{"formula": "rhombohedral Sc4Rh2Pt", "sg": "R-3m", "xc": "DFT (r2SCAN)", "⟨ε_2^inter⟩ (800–2500 nm)": 28}
{"formula": "hexagonal Hf3Zr3CuSb2", "sg": "P-62m", "xc": "DFT (r2SCAN)", "⟨ε_2^inter⟩ (800–2500 nm)": 27}
{"formula": "orthorhombic CrCoIr2", "sg": "Cmcm", "xc": "DFT (r2SCAN)", "⟨ε_2^inter⟩ (800–2500 nm)": 45}
{"formula": "orthorhombic ScPt2Sn", "sg": "Cmcm", "xc": "DFT (r2SCAN)", "⟨ε_2^inter⟩ (800–2500 nm)": 34}
{"formula": "orthorhombic BaPt2Ga2", "sg": "Fddd", "xc": "DFT (r2SCAN)", "⟨ε_2^inter⟩ (800–2500 nm)": 33}
{"formula": "tetragonal LaTaNbRu2", "sg": "I-4m2", "xc": "DFT (r2SCAN)", "⟨ε_2^inter⟩ (800–2500 nm)": 29}
{"formula": "orthorhombic YCoGa4", "sg": "Pmma", "xc": "DFT (r2SCAN)", "⟨ε_2^inter⟩ (800–2500 nm)": 31}
{"formula": "Ni3ZnSi5", "sg": "C2/c", "xc": "DFT (r2SCAN)", "⟨ε_2^inter⟩ (800–2500 nm)": 22}
{"formula": "Zr3RhPdAuZn3", "sg": "P-6", "xc": "DFT (r2SCAN)", "⟨ε_2^inter⟩ (800–2500 nm)": 40}
{"formula": "Sr2CuZn4Si3", "sg": "P-4m2", "xc": "DFT (r2SCAN)", "⟨ε_2^inter⟩ (800–2500 nm)": 18}
{"formula": "hexagonal Sc3Ru3Ge2Si", "sg": "P-62m", "xc": "DFT (r2SCAN)", "⟨ε_2^inter⟩ (800–2500 nm)": 17}
{"formula": "hexagonal ordered SrAuSb0.5P0.5", "sg": "P-6m2", "xc": "r2SCAN+rVV10", "⟨ε_2^inter⟩ (800–2500 nm)": 5.5}
{"formula": "monoclinic Pt8Cu2In", "sg": "C2/m", "xc": "DFT (r2SCAN)", "⟨ε_2^inter⟩ (800–2500 nm)": 67}
{"formula": "tetragonal Zr2MoPd", "sg": "P4/mmm", "xc": "DFT (r2SCAN)", "⟨ε_2^inter⟩ (800–2500 nm)": 42}
{"formula": "ThRu2Si2", "sg": "I4/mmm", "xc": "DFT (r2SCAN)", "⟨ε_2^inter⟩ (800–2500 nm)": 16}
{"formula": "tetragonal LaCoGe3", "sg": "I4mm", "xc": "DFT (r2SCAN)", "⟨ε_2^inter⟩ (800–2500 nm)": 33}
{"formula": "orthorhombic Y2AuGe3", "sg": "Fmmm", "xc": "DFT (r2SCAN)", "⟨ε_2^inter⟩ (800–2500 nm)": 28}
{"formula": "Sc6As2Se3S", "sg": "C2/m", "xc": "DFT (r2SCAN)", "⟨ε_2^inter⟩ (800–2500 nm)": 11}
{"formula": "BaAl3", "sg": "P63/mmc", "xc": "DFT (r2SCAN)", "⟨ε_2^inter⟩ (800–2500 nm)": 19}
{"formula": "CaPd6Au2", "sg": "P42/mnm", "xc": "DFT (r2SCAN)", "⟨ε_2^inter⟩ (800–2500 nm)": 38}
{"formula": "Mn2Ge", "sg": "I4/mmm", "xc": "DFT (r2SCAN)", "⟨ε_2^inter⟩ (800–2500 nm)": 38}
{"formula": "Pd3Cu2Zn", "sg": "P4/mmm", "xc": "DFT (r2SCAN)", "⟨ε_2^inter⟩ (800–2500 nm)": 26}
{"formula": "Hf3Mn2Rh", "sg": "P4/mmm", "xc": "DFT (r2SCAN)", "⟨ε_2^inter⟩ (800–2500 nm)": 32}
{"formula": "V2Ir9Pt", "sg": "P4/mmm", "xc": "DFT (r2SCAN)", "⟨ε_2^inter⟩ (800–2500 nm)": 83}